First-principles data

BaY2Ge3O10 (P21/m) by DFT (r2SCAN) → mean Ba Bader volume 25.6 Å^3, mean Y Bader volume 12.9 Å^3, mean Ge Bader volume 7.8 Å^3, mean O Bader volume 15.9 Å^3
C9H14N2O2 (P21) by r2SCAN+rVV10 → mean C Bader volume 7.3 Å^3, mean H Bader volume 6.3 Å^3, mean O Bader volume 18.4 Å^3, mean N Bader volume 11.8 Å^3